Calculated properties

- ScZr5Zn4 (P4/mmm), (110) surface, 6.9 Å film: r2SCAN mean NN distance 2.842 Å, slab thickness d between the centres of the outermost atoms 4.861 Å, minimum atomic pair distance r_min 2.689 Å
- NiAu8 (I4/mmm), (001) surface, 4.0 Å film: PBEsol mean NN distance 2.704 Å, slab thickness d between the centres of the outermost atoms 2.136 Å, minimum atomic pair distance r_min 2.625 Å
- potassium gold cadmium sulfide (KAuCdS2) (P2/c, #13), (010) surface plane, 16.0 Å film: HSE06 mean NN distance 2.554 Å, slab thickness d between the centres of the outermost atoms 15.29 Å, minimum atomic pair distance r_min 2.313 Å
- intermetallic V8Sn, slab cut parallel to the (101) plane, about 12 Å thick ({310} on the underlying cubic axes), with Si for the outermost Sn: PBEsol mean NN distance 2.434 Å, out-of-plane distance between the outermost atoms 9.959 Å, first-neighbor distance from a substitutional site to the film's host atoms 2.544 Å
- YMn6Ge6 (P6/mmm), (10-11) surface, 11.6 Å film: r2SCAN mean NN distance 2.553 Å, slab thickness d between the centres of the outermost atoms 10.97 Å, minimum atomic pair distance r_min 2.506 Å
- alpha-tantalum (311) surface, 5.4 Å film: r2SCAN mean NN distance 2.676 Å, slab thickness d between the centres of the outermost atoms 4.467 Å, minimum atomic pair distance r_min 2.560 Å
- hexagonal dichromium nitride (10-10) surface, 12.3 Å film: r2SCAN mean NN distance 1.888 Å, slab thickness d between the centres of the outermost atoms 11.12 Å, minimum atomic pair distance r_min 1.813 Å
- lithium thallium titanium chloride (LiTl2TiCl6) (P-3m1, #164), (10-10) surface plane, 11.9 Å film: HSE06 mean NN distance 2.584 Å, slab thickness d between the centres of the outermost atoms 10.03 Å, minimum atomic pair distance r_min 2.366 Å
- intermetallic ZnInGa, slab cut parallel to the (001) plane, about 12 Å thick (on the ordered crystal's own axes), with Cd for the outermost Ga: PBEsol mean NN distance 2.665 Å, out-of-plane distance between the outermost atoms 11.09 Å, first-neighbor distance from a substitutional site to the film's host atoms 2.702 Å
- HfTa2NbN4 (P3m1), (11-20) surface, 6.0 Å film: r2SCAN mean NN distance 2.069 Å, slab thickness d between the centres of the outermost atoms 4.558 Å, minimum atomic pair distance r_min 1.976 Å
- hafnium gold nitride (HfAuN) (I4/mmm, #139), (100) surface plane, 5.8 Å film: r2SCAN mean NN distance 2.276 Å, slab thickness d between the centres of the outermost atoms 3.998 Å, minimum atomic pair distance r_min 2.016 Å
- A15 iron (001) surface, 9.4 Å film: r2SCAN mean NN distance 2.332 Å, slab thickness d between the centres of the outermost atoms 9.177 Å, minimum atomic pair distance r_min 2.254 Å
- intermetallic BaRh2Zn2 (100) surface (I4/mmm, #139), 4.5 Å film: r2SCAN mean NN distance 2.536 Å, slab thickness d between the centres of the outermost atoms 2.895 Å, minimum atomic pair distance r_min 2.446 Å
- intermetallic ZrTiAg, slab cut parallel to the (100) plane, about 9 Å thick, with Li for the outermost Ag: PBEsol mean NN distance 2.820 Å, out-of-plane distance between the outermost atoms 8.849 Å, first-neighbor distance from a substitutional site to the film's host atoms 3.092 Å
- LaPt4CuGa2 (R-3m), (11-20) surface, 10.6 Å film: r2SCAN mean NN distance 2.603 Å, slab thickness d between the centres of the outermost atoms 8.597 Å, minimum atomic pair distance r_min 2.484 Å
- YZn2Ge2 (Cmcm), (001) surface, 7.9 Å film: PBEsol mean NN distance 2.621 Å, slab thickness d between the centres of the outermost atoms 6.248 Å, minimum atomic pair distance r_min 2.463 Å
- intermetallic FePd2Cu (110) surface (P4/mmm, #123), 5.8 Å film: r2SCAN mean NN distance 2.579 Å, slab thickness d between the centres of the outermost atoms 3.926 Å, minimum atomic pair distance r_min 2.535 Å
- strontium phosphide (Sr2P) (R-3m, #166), (11-20) surface plane, 6.7 Å film: r2SCAN mean NN distance 2.901 Å, slab thickness d between the centres of the outermost atoms 4.359 Å, minimum atomic pair distance r_min 2.859 Å
- Ni3Ag3Sn2 (R-3m), (11-20) surface, 6.5 Å film: r2SCAN mean NN distance 2.591 Å, slab thickness d between the centres of the outermost atoms 4.574 Å, minimum atomic pair distance r_min 2.431 Å
- CdHg2STe2 (Imm2), (100) surface, 11.2 Å film: r2SCAN mean NN distance 2.671 Å, slab thickness d between the centres of the outermost atoms 9.726 Å, minimum atomic pair distance r_min 2.481 Å
- SrNiAs2 (Cmcm), (100) surface, 8.7 Å film: r2SCAN mean NN distance 2.536 Å, slab thickness d between the centres of the outermost atoms 6.667 Å, minimum atomic pair distance r_min 2.297 Å
- intermetallic Ag4Cu (110) surface (I4/m, #87), 13.4 Å film: r2SCAN mean NN distance 2.753 Å, slab thickness d between the centres of the outermost atoms 12.30 Å, minimum atomic pair distance r_min 2.696 Å
- lead hafnate (11-20) surface (R-3, #148), 8.5 Å film: PBEsol mean NN distance 2.075 Å, slab thickness d between the centres of the outermost atoms 7.420 Å, minimum atomic pair distance r_min 1.958 Å
- Pt5Se7Te3 (Cm), sheet, 1 layer: r2SCAN+D3(BJ) mean NN distance 2.542 Å, out-of-plane distance between the outermost atoms 3.066 Å, lattice parameter along the a axis 3.771 Å, unit cell dimension b 32.62 Å
- CaAg4P2 (P42/mnm), (001) surface, 10.2 Å film: r2SCAN mean NN distance 2.570 Å, slab thickness d between the centres of the outermost atoms 8.637 Å, minimum atomic pair distance r_min 2.437 Å
- tin platinum oxide (SnPtO4) (Cmmm, #65), (010) surface plane, 13.2 Å film: r2SCAN mean NN distance 2.009 Å, slab thickness d between the centres of the outermost atoms 12.47 Å, minimum atomic pair distance r_min 1.990 Å
- Ag2CdP2S6 (C2/c), sheet, 1 layer: HSE06+D3 mean NN distance 2.167 Å, out-of-plane distance between the outermost atoms 3.523 Å, lattice parameter along the a axis 6.401 Å
- intermetallic CoPt3Ni3 (010) surface (Imm2, #44), 3.6 Å film: PBEsol mean NN distance 2.424 Å, slab thickness d between the centres of the outermost atoms 2.591 Å, minimum atomic pair distance r_min 2.304 Å
- Rh3GeBi2 (100) surface (Cmc21, #36), 17.4 Å film: r2SCAN mean NN distance 2.530 Å, slab thickness d between the centres of the outermost atoms 15.88 Å, minimum atomic pair distance r_min 2.392 Å
- mercury niobium fluoride (Hg2NbF6) (P-31m, #162), (10-10) surface plane, 13.0 Å film: r2SCAN mean NN distance 2.098 Å, slab thickness d between the centres of the outermost atoms 11.64 Å, minimum atomic pair distance r_min 1.901 Å
- Ti2Co (I4/mmm), (100) surface, 11.8 Å film: PBEsol mean NN distance 2.488 Å, slab thickness d between the centres of the outermost atoms 10.24 Å, minimum atomic pair distance r_min 2.398 Å
- intermetallic FeAu4 (001) surface (I4/mmm, #139), 9.9 Å film: r2SCAN mean NN distance 2.786 Å, slab thickness d between the centres of the outermost atoms 7.900 Å, minimum atomic pair distance r_min 2.727 Å